Computed values

reduced-density amorphous InGaZnO4 (ρ = 4.75 g cm⁻³), Ga atom (bonded to 4 O; 3.33 Å from the defect) at an O vacancy (charge +2; the missing O was bonded to 1 In and 2 Ga; nearest metals Ga at 1.9 Å, Ga at 2.0 Å, In at 2.4 Å, Ga at 3.3 Å and Ga at 3.5 Å) / LAK on r2SCAN geometries (remark: such values missed their lab check; a learned potential made the glass) / quadrupole interaction constant C_Q of the ⁷¹Ga nucleus: 7.1 MHz